DFT results

bare RuAl(110) surface, surface Al atom (bonded to 6 Ru and 4 Al, and to Ga of the adsorbate; 0.1 Å below the adsorbate-free surface's top heavy atom) beside intact adsorbed GaEt3, coverage 1.00 per nm² | r2SCAN+rVV10 (remark: partly dissociated, with a bond stretched by over 18%; at best metastable, as a reacted form is lower) | minimum Al–Ru bond length: 2.48 Å | maximum bond distance r_max(Al–Ru): 2.63 Å | minimum Al–Al bond length: 2.84 Å | longest Al-Al bond distance: 3.00 Å | surface–adsorbate Al–Ga bond length: 2.64 Å